With r2SCAN meta-GGA, we obtain for Li$_{3}$LuBi$_{2}$ in P$\bar{3}$m1 a theoretical energy band gap of 0.00 eV.
Calculations on Ca2AuBi in P21/m with r²SCAN+rVV10 yield a theoretical energy band gap of 0.70 eV.